crystal, case, method, remark, result
"•In≡P2O dangling bond with an added Cl, near the Al2O3/InP(001) interface with In termination", "0.3 Å deep in InP, measured from interface 2, its cation-terminated (001) bottom face adjoining Al2O3", HISS, "one site in one model; the site was built around H, so may be tight; a lower structure may be missing; the passivant also bonds to other atoms; not checked against measurements", binding energy (positive if bound) relative to a free Cl atom (charge 0 before and after) 3.81 eV
Ge dangling bond (backed by three O) with added Cl near the interface of nitrided GeO2 on Ge(001), "a-GeO2 side of interface 1, d = 5.1 Å", DFT (r2SCAN), "one site in one model; the defect moves or rebonds away from this site; the site was built around H, so may be tight; a lower structure may be missing; not checked against measurements", binding energy (positive if bound) relative to a free Cl atom (Fermi level at the VBM of Ge) 3.67 eV; binding energy (positive if bound) relative to a free Cl atom (Fermi level at mid-gap of Ge) 3.80 eV
an O vacancy with added Cl near the interface of amorphous HfO2 on monolayer WSe2, 2.0 Å into the amorphous HfO2 from interface 1, r2SCAN+rVV10, one site in one model; the defect moves or rebonds away from this site; includes a wider rearrangement of the stack; a lower structure may be missing; not checked against measurements, binding energy (positive if bound) relative to a free Cl atom (Fermi level at the VBM of monolayer WSe2) 4.06 eV; binding energy (positive if bound) relative to a free Cl atom (Fermi level at mid-gap of monolayer WSe2) 4.76 eV; binding energy (positive if bound) relative to a free Cl atom (Fermi level at the CBM of monolayer WSe2) 5.47 eV